First-principles data

NH3 adsorbed on α-cristobalite SiO2(101) with 4.9 OCH3 per nm², coverage 0.61 per nm², intact; r2SCAN+rVV10 (remark: distant slab atoms move, so it may depend on the cell's size; at best metastable, as a reacted form is lower in r2SCAN+rVV10); Bader charge on the adsorbate (net, positive for electron loss) 0.00 e; vacuum level shift ΔE_vac due to adsorption 0.06 eV